Simulation summary

- 4H-silicon carbide, Hg substitutional on Si (Hg<sub>Si</sub>), 4H polytype, charge -1, spin 1/2, on the hexagonal site of Si, about C1 symmetry: PBEsol on HSE06 geometries net spin on all the C atoms 0.80 electrons, net spin on all the Hg atoms 0.11 electrons, net spin on all the Si atoms 0.09 electrons